Simulation summary

amorphous phase of In-Ga-Zn-O with 4:2:3 cation stoichiometry, In atom (bonded to 5 O; 3.88 Å from the defect) at an O vacancy holding one H (charge -1; as H on metal; the missing O was bonded to 1 In, 1 Ga and 1 Zn; nearest metals Ga at 1.4 Å, In at 1.8 Å, Zn at 2.2 Å, In at 3.2 Å and Zn at 3.3 Å)
functional: HSE06 on r2SCAN geometries
remark: such values missed their lab check, which had only other elements; a learned potential made the glass; it may ionize in a larger cell; metals trap two of the electrons, and in HSE06 such forms are almost never as stable as charge +1; the sign means little, as η is near 1
QCC C_Q for In-115: 226 MHz

zincblende SiGe, pair made of the silicon vacancy and a hydrogen interstitial (V_Si–H_i), an ordered alloy, charge +1, C3v symmetry, local vibrational mode: the highest of 2, mainly a stretch of Ge-H
functional: r²SCAN
remark: a nearby empty level may soften the modes too much; the cell may be too small
1D anharmonic fundamental frequency along this mode: 1830 cm⁻¹
anharmonic first-overtone frequency: 3469 cm⁻¹
anharmonic fundamental wavenumber with deuterium substituted for hydrogen: 1337 cm⁻¹
frequency ratio r = ω_H/ω_D including anharmonicity: 1.369
relative frequency shift due to anharmonicity Δν_anh/ν_harm: -7.9 %

amorphous phase of In-Ga-Zn-O with 1:3:6 cation stoichiometry, Zn atom (bonded to 4 O; 2.54 Å from the defect) at an O vacancy (charge +2; the missing O was bonded to 4 Zn; nearest metals Zn at 2.2 Å, Zn at 2.3 Å, Zn at 2.5 Å, Zn at 2.6 Å and Zn at 2.7 Å)
functional: r²SCAN
remark: such values missed their lab check; a learned potential made the glass
C_Q (e²qQ/h) of ⁶⁷Zn: 31.8 MHz
EFG asymmetry parameter η: 0.07

clean Ru(0001), reaction SiMe3(NHSiMe3) → Si2C5H16N* + CH3* (SiMe3(NHSiMe3) = hexamethyldisilazane), in-plane cell area 1.01 nm², pressure of the gas 10 Pa
functional: transition-state theory on r2SCAN+rVV10
remark: this method missed its lab check on sticking probabilities; with estimated vibrations
log₁₀ of the Arrhenius prefactor for the surface reaction starting from the adsorbed state, in s⁻¹, at 250 °C: 10.5
log10 of the rate constant from the adsorbed state in s⁻¹ at 250 °C: 5.9

scandium trialuminide [Pm-3m], substitutional Fe on the Al site at a superlattice intrinsic stacking fault on the (111) plane, displacement vector 1/3[-1-12]
functional: r²SCAN
magnetic moment of Fe at the site nearest the fault plane: 2.42 μ_B
magnetic moment of the iron atom at a site remote from the fault plane: 2.51 μ_B

amorphous WO3 with an OH density of 4.1 nm⁻², as a model of native W oxide, reaction O-H* + MoCl5 → O-MoCl4* + HCl at a full inhibitor layer of butanethiol (bound by BuSH + OH* → C4H9S* + H2O; 4.1 per nm²), less one molecule per cell,, 1.46 nm² surface unit cell
functional: r2SCAN+rVV10
remark: not checked against measurements; a structure isn't fully relaxed; one patch of a glass that a learned potential made
reaction energy including product desorption, relative to the separated reactants: 0.47 eV

reaction Al(C2H5)(Cp)* → Al(Cp)* + C2H5* on Al-terminated Al3Ti(110)
functional: harmonic transition-state theory on rev-vdW-DF2
remark: this method missed its lab check on barriers; the saddle has no imaginary mode on a rigid slab
log₁₀ of the forward rate constant k_f (s⁻¹) at 200 °C: 11.7
log₁₀ of the forward rate constant k_f (s⁻¹) at 300 °C: 11.8
log₁₀ of the forward rate constant k_f (s⁻¹) at 400 °C: 11.9
log₁₀(k_−1/s⁻¹), reverse step, per site with θ = 1 for each reacting adsorbate, T = 300 °C: 11.2

clean Ge(100)-p(2×2) with buckled dimers, reaction SiH3Cl → SiH3* + Cl*, 1.28 nm² surface unit cell
functional: optB88-vdW//r2SCAN+rVV10
remark: not checked against measurements
ΔE_r for forming the adsorbed products from the non-interacting reactants: -1.15 eV

tetragonal (P42/nmc) ZrO2 doped with 6.25 at.% Ce (cation basis), Zr30Ce2O64 SQS supercell, one configuration, matched to the polar phase's (001) plane at -2% biaxial strain, own lowest-energy orientation
functional: GGA-PBEsol
remark: the same calculation in r2SCAN+rVV10 missed its lab check
relative energy with respect to the ferroelectric Pca2_1 film: 1.3 meV per formula unit

gaseous HOF⁻, doublet, in loosely held pieces, anion of: hypofluorous acid
functional: ωB97X-D3(BJ)
stockholder (Hirshfeld) charge on O: -0.43 e
stockholder (Hirshfeld) charge on H: 0.04 e
stockholder (Hirshfeld) charge on F: -0.61 e
Hirshfeld spin on O: 0.97
Hirshfeld spin on H: 0.03
Hirshfeld spin on F: 0.00

isolated Mg⁰–Br⁰ atom pair, lowest state found, positive when the dipole vector (− to +) points toward Br
functional: scalar-relativistic r2SCAN
dipole moment μ at an interatomic distance of 0.5 Å: 2.90 D
dipole moment μ at an interatomic distance of 0.7 Å: 2.01 D
dipole moment μ at an interatomic distance of 0.8 Å: 2.05 D
dipole moment μ at an interatomic distance of 0.9 Å: 1.88 D
dipole moment μ at an interatomic distance of 1 Å: 1.66 D
dipole moment μ at an interatomic distance of 1.1 Å: 1.30 D

originally pristine, bare β-phase Si3N4(10-10) surface with 3 O in place of 2 N at each of 0.8 locations per square nanometer, surface unit cell of 1.32 nm²
functional: r2SCAN+rVV10
remark: a rebuilt layer, which a real surface needn't reach
avg. Bader partial charge prior to modification, surface Si binding 1 added O: 3.16 e
mean net atomic charge (Bader) after modification, surface Si with 1 added O neighbours: 3.23 e
initial mean bond distance to back-bonded N neighbours, intact bonds, for surface Si that takes up 1 added O: 1.747 Å
⟨d(Si–N)⟩ of the intact back bonds after modification for surface Si bonded to 1 of the added O atoms: 1.732 Å

imidazole adsorbed on Si(100)-(2×1), with one H on each dimer atom, coverage 0.85 per nm², intact
functional: r2SCAN+rVV10
surface deformation energy: 0.01 eV
energy cost of distorting the adsorbate from its free geometry to its adsorbed geometry: 0.00 eV
interaction energy (E_int) of the distorted fragments, adsorbate and surface: -0.31 eV
nonlocal vdW term of the adsorption energy: -0.19 eV

cubic indium(III) oxide, ruthenium on the indium site (Ru_In), charge +2, spin 3/2, on the In site with 6 O at a mean 2.18 Å, about S6 symmetry, nucleus: O with 1 Ru at 1.96 Å and 3 In at 2.24 to 2.33 Å, 1.96 Å from the atom with the most spin, mean of 6 alike
functional: r2SCAN on HSE06 geometries
¹⁷O quadrupolar coupling constant C_Q: -3.59 MHz
net spin within the atom's Voronoi cell: 0.106 electrons

polar orthorhombic (Pca21) Hf0.5Zr0.5O2 with Ba on 9.38% of the cation sites and compensating vacancies on 4.69% of the O sites, fully relaxed, single Zr15Hf14Ba3O61 SQS
functional: r2SCAN+rVV10
remark: a more distorted form of the stress-free polar phase is lower
cell volume normalized per cation site: 34.76 Å³
d_polar, anion average, referenced to fluorite sites: 0.263 Å

theta-Al2O3 [C2/m], vacancy of Al next to a vacancy of O, charge 0, spin 1/2, on the Al site with 4 O at a mean 1.77 Å and the O site with 3 Al at a mean 1.83 Å, about Cs symmetry, nucleus: Al with 4 O at 1.73 to 1.80 Å, 3.37 Å from the atom with the most spin, mean of 2 alike
functional: r2SCAN on HSE06 geometries
aluminum-27 nuclear quadrupole coupling eQV_zz/h: 7.51 MHz
net spin within the atom's Voronoi cell: 0.000 electrons

gas-phase dissociative ionization e⁻ + GeMeBr → GeMe⁺ + Br + 2 e⁻
functional: B2GP-PLYP-D3(BJ)//ωB97X-D3(BJ)
remark: not checked against measurements
0 K thermochemical threshold energy: 10.53 eV

the gas-phase dissociation Ta(NtBu)(OH)2 → Ta(OH)2 + NtBu
functional: ωB97M-V//ωB97X-D3(BJ)
remark: not checked against measurements; a ground state's spin is unsure
bond cleavage energy at 0 K: 5.56 eV

C solute at the fcc Ir Σ5 (001) twist grain boundary, lowest-energy site, one solute atom per 0.74 nm²
functional: r²SCAN
minimum C-Ir distance from the solute: 2.00 Å
q_Bader of the C solute: -0.59 e
Voronoi volume of the C solute: 9.4 Å³

splitting of surface-bound BN into adsorbed boron and nitrogen atoms on Si-terminated TaSi2(10-12)
functional: harmonic transition-state theory on optB88-vdW//rev-vdW-DF2
remark: the same calculation in rev-vdW-DF2 missed its lab check on barriers
log₁₀ of the forward rate constant k_f (s⁻¹) at 200 °C: 3.8
log₁₀ of the forward rate constant k_f (s⁻¹) at 300 °C: 5.4
log₁₀ of the forward rate constant k_f (s⁻¹) at 400 °C: 6.5

amorphous InGaZnO4, Zn atom (with a share of the trapped electrons; neighbours O at 2.00, 2.11 and 2.12 Å; nearest metal Zn at 2.53 Å; 1.54 Å from the defect) at an O vacancy holding one H (charge -1; as H on metal; the missing O was bonded to 3 In and 1 Zn; nearest metals Zn at 1.5 Å, Zn at 1.7 Å, Zn at 1.8 Å, Zn at 2.4 Å and Zn at 3.2 Å)
functional: LAK ΔSCF on r2SCAN geometries
remark: not checked against measurements; a learned potential made the glass; metals trap two of the electrons, and in HSE06 such forms are almost never as stable as charge +1; includes a lasting rearrangement of the glass; without the cell's charged background, about 0.2 eV higher per unit of positive charge
Zn 2p core-level binding energy shift relative to the Zn average in the defect-free film: 0.27 eV

H-covered 3C-SiC(001)-2×1, band of the Si-H stretch of SiH bonded to two C and Si (2 modes per cell) at the reacting site before the step CH3(g) + H* → CH4(g) (at a surface Si atom), 1.5 nm² cell
functional: rev-vdW-DF2
harmonic freq. (intensity-weighted avg.): 2123 cm⁻¹

an isolated pair of neutral Co and Sr atoms, lowest electronic state found, relative to the separate atoms
functional: scalar-relativistic ωB97M-V
remark: not checked against measurements
interatomic potential at 2 Å: 1.275 eV
interatomic potential at 2.2 Å: 0.810 eV

a-TiO2 with an OH site density of 4.1 sites/nm², MoCl5 adsorbed on a full inhibitor layer of butanethiol (bound by BuSH + OH* → C4H9S* + H2O; 2.7 per nm²), less one molecule per cell,, 1.46 nm² surface unit cell
functional: r2SCAN+rVV10
remark: not checked against measurements; one patch of a glass that a learned potential made
molecular adsorption energy, E(surface + molecule) − E(surface) − E(molecule): -1.82 eV

gaseous Pt(PF3)4, name: tetrakis(trifluorophosphine)platinum
functional: r2SCAN-D4//ωB97X-D3(BJ)
remark: not checked against measurements
IE_v: 9.47 eV
adiabatic ionization potential: 8.43 eV
adiabatic electron affinity E_ea: 0.86 eV
anion VDE: 3.19 eV

self-trapped-hole peroxide state (q = +2) in a-In-Ga-Zn-O with In:Ga:Zn = 5:1:6, on atoms within a few Å of an O site at the top of the valence band, originally bonded to Ga at 1.90 Å, Zn at 1.95 Å, Zn at 2.07 Å, In at 2.33 Å
functional: r²SCAN
remark: a learned potential made the glass; not checked against measurements, and a related check on crystals missed; one site in one model; the holes would rather be in the valence band
transition level (2+/0) below E_c: 1.29 eV
transition level (2+/0) above E_v: -0.22 eV

reaction BOCH(CH2N(CH3)2)(CH3)* → dmap* + B* on Cu(111), dmap: 1-dimethylamino-2-propoxide
functional: harmonic transition-state theory on optB88-vdW//rev-vdW-DF2
remark: the same calculation in rev-vdW-DF2 missed its lab check on barriers
log₁₀ of the forward rate constant k_f (s⁻¹) at 200 °C: -16.5
log₁₀ of the forward rate constant k_f (s⁻¹) at 300 °C: -11.4
log₁₀ of the forward rate constant k_f (s⁻¹) at 400 °C: -7.8
log₁₀(k_−1/s⁻¹), reverse step, per site with θ = 1 for each reacting adsorbate, T = 300 °C: 6.8

gas-phase ion-pair formation e⁻ + ZnCl2(thf) → ZnCl2⁻ + THF⁺ + e⁻, thf: tetrahydrofuran
functional: B2GP-PLYP-D3(BJ)//ωB97X-D3(BJ)
remark: not checked against measurements
0 K thermochemical threshold energy: 9.08 eV

pseudomorphic iridium on a bare MgO (100) surface
functional: GGA-PBEsol
remark: the same calculation in r2SCAN+rVV10 missed its lab check on wetting
formation energy per atom of monolayer 3 relative to the unstrained bulk metal: 0.31 eV

Al5Mo [R-3c], interstitial molybdenum (Mo_i)
functional: GGA-PBEsol
remark: the same calculation in r2SCAN missed its lab check on diffusion in compounds; its lowest form is Mo on Al's site plus Al interstitial; a lower path may exist
migration barrier along the c axis relative to the lowest metastable state on the path: 0.74 eV
activated-state energy for defect transport in the c direction, measured from the unreconstructed structure: 0.32 eV

methylated a-SiO2 (SiOCH model) with 2.8 Si-CH3 and 1.4 OH per nm², HfCl4 adsorbed on a full inhibitor layer of acetic acid (bound by AcOH + OH* → C2H3O2* + H2O; 0.7 per nm²), 1.45 nm² surface unit cell
functional: r2SCAN+rVV10
remark: one patch of a glass that a learned potential made; the slab may have a lower form
shortest distance from the molecule's Hf to an inhibitor's O: 2.24 Å
vertical distance of the precursor's Hf above the undisturbed layer's highest heavy atom: 0.1 Å
q_Bader of the adsorbed molecule: -0.06 e

bare CoSi2(111), ending in a Si-Co-Si trilayer, surface Si atom (bonded to 3 Co and 2 Si, and to O of the adsorbate; level with the adsorbate-free surface's top heavy atom) beside reacted HCOOH (split into OH (on Si) and CHO (on Co and Si)), coverage 0.91 per nm²
functional: r2SCAN ΔSCF on r2SCAN+rVV10 geometries
remark: its lab check passed, but had no case like this; other products may be lower
BE(Si 2p3/2) relative to the Fermi edge with single-line experimental calibration: 99.69 eV
Si 2p3/2 core-level shift with respect to the substrate line: 0.30 eV
Si 2p3/2 XPS shift due to initial-state effects, measured from the substrate's own peak: 0.15 eV
relaxation contribution to the Si 2p3/2 chemical shift with respect to the substrate peak: 0.15 eV